r2SCAN+U+rVV10 run on InCrF4 [C2/m] finished: in-plane hole effective mass = 0.51 m₀, valence-band density-of-states effective mass = 0.79 m₀, valence-band effective DOS at room temperature = 1.8e+19 cm^-3, splitting between the top valence band and the next same-spin band = 2.27 eV, depth of the opposite-spin valence-band top below the VBM = 0.14 eV